Simulation summary

LuNbO$_8$Si$_2$ (I-4m2, No. 119) by r²SCAN → Voigt–Reuss–Hill shear modulus 105.0 GPa, polycrystalline Young's modulus (Hill) 271.9 GPa, single-crystal elastic constant C11 417.8 GPa, single-crystal elastic constant C12 60.16 GPa, single-crystal elastic constant C13 142.1 GPa
AlCo$_2$Fe$_2$ (R-3m, No. 166) by PET-OMat-S (machine-learned potential) → Voigt–Reuss–Hill shear modulus 85.53 GPa, polycrystalline Young's modulus (Hill) 219.0 GPa, single-crystal elastic constant C11 321.7 GPa, single-crystal elastic constant C12 104.8 GPa, single-crystal elastic constant C13 77.76 GPa, single-crystal elastic constant C33 329.7 GPa
Sr2AlAu (Amm2) by PET-OMat-S (machine-learned potential) → Voigt–Reuss–Hill shear modulus 9.76 GPa, polycrystalline Young's modulus (Hill) 26.55 GPa, VRH Poisson's ratio 0.361, aggregate compressional wave velocity V$_P$ 2.939 km s⁻¹, polycrystalline shear wave velocity 1.372 km s⁻¹, Debye temperature (elastic) 144.9 K
Ag$_2$Cu$_4$Pt (I4/mmm, No. 139) by MACE-MPA-0 (machine-learned potential) → Voigt–Reuss–Hill shear modulus 40.40 GPa, polycrystalline Young's modulus (Hill) 108.1 GPa, single-crystal elastic constant C11 175.9 GPa, single-crystal elastic constant C12 60.62 GPa, single-crystal elastic constant C13 98.73 GPa, single-crystal elastic constant C33 131.1 GPa
Al5P4As (I-4) by PET-OMat-S (machine-learned potential) → Voigt–Reuss–Hill shear modulus 45.52 GPa, polycrystalline Young's modulus (Hill) 114.7 GPa, single-crystal elastic constant C11 131.2 GPa, single-crystal elastic constant C12 48.88 GPa, single-crystal elastic constant C13 58.80 GPa, single-crystal elastic constant C33 121.5 GPa
CuW$_2$ (Fmmm, No. 69) by EAM (force field) (remark: doubtful: it relaxed to a cell whose proportions differ from the given one's by over 8%) → Voigt–Reuss–Hill shear modulus 97.03 GPa, polycrystalline Young's modulus (Hill) 248.7 GPa, VRH Poisson's ratio 0.281, aggregate compressional wave velocity V$_P$ 4.517 km s⁻¹, polycrystalline shear wave velocity 2.492 km s⁻¹, Debye temperature (elastic) 333.2 K
InGa3Al2Sb6 (Pmm2) by PET-OMAD-S+D3(BJ) (machine-learned potential) → Voigt–Reuss–Hill shear modulus 25.54 GPa, polycrystalline Young's modulus (Hill) 65.90 GPa, VRH Poisson's ratio 0.290, Vickers hardness (empirical model) 3.857 GPa, aggregate compressional wave velocity V$_P$ 4.017 km s⁻¹, polycrystalline shear wave velocity 2.184 km s⁻¹
Hg5S3Te2 (R3m) by GGA-PBEsol → Voigt–Reuss–Hill shear modulus 14.13 GPa, polycrystalline Young's modulus (Hill) 38.73 GPa, single-crystal elastic constant C11 73.17 GPa, single-crystal elastic constant C12 38.87 GPa, single-crystal elastic constant C13 35.57 GPa, single-crystal elastic constant C33 81.92 GPa
La2In2Se5S (Cm) by rVV10 → Voigt–Reuss–Hill shear modulus 12.41 GPa, polycrystalline Young's modulus (Hill) 33.54 GPa, VRH Poisson's ratio 0.352, hole conductivity effective mass (directional harmonic mean) 0.629 m_e
BiCdNaSr (F-43m, No. 216) by GGA-PBEsol → Voigt–Reuss–Hill shear modulus 15.24 GPa, polycrystalline Young's modulus (Hill) 38.79 GPa, single-crystal elastic constant C11 48.82 GPa, single-crystal elastic constant C12 18.28 GPa, single-crystal elastic constant C44 15.22 GPa, VRH Poisson's ratio 0.273
chalcopyrite AgInS$_2$ by PET-OMAD-S (machine-learned potential) → Voigt–Reuss–Hill shear modulus 15.25 GPa, polycrystalline Young's modulus (Hill) 42.21 GPa, single-crystal elastic constant C11 73.15 GPa, single-crystal elastic constant C12 55.74 GPa, single-crystal elastic constant C13 54.72 GPa, single-crystal elastic constant C33 69.31 GPa
CNbRuZr (P-6m2, No. 187) by PET-MAD-S 1.6 (machine-learned potential) → Voigt–Reuss–Hill shear modulus 72.91 GPa, polycrystalline Young's modulus (Hill) 196.0 GPa, single-crystal elastic constant C11 352.4 GPa, single-crystal elastic constant C12 108.6 GPa, single-crystal elastic constant C13 146.7 GPa, single-crystal elastic constant C33 388.9 GPa